DFT results

Compound & Case & Method & Remark & log10 of the uptake rate ratio, surface-oxidized TiN versus SiOCH, 250 °C & log10 of the uptake rate ratio, surface-oxidized TiN versus SiOCH, 350 °C \\
\hline
TiN(111), with a full layer of O in the places of the next N, and H on one O in three versus methylated amorphous SiO2 (a model of SiOCH), with 2.8 Si-CH3 and 1.4 OH per nm² & initial uptake of bis(ethylcyclopentadienyl)ruthenium after the inhibitor butylphosphonic acid (100 Pa; a layer with a one-molecule gap in each cell wherever it stays, which leaves SiOCH with none), P_prec = 10 Pa & transition-state theory on r2SCAN+rVV10 (no better than guessing on published processes) & this method missed its lab check on sticking probabilities; first steps on ideal surfaces, not a film's selectivity; one patch of a glass that a learned potential made; the slab may have a lower form; this approach missed its lab check on selectivity; uptake on SiOCH may be too high; uptake on oxidised TiN is rough & 4.3 & 2.8 \\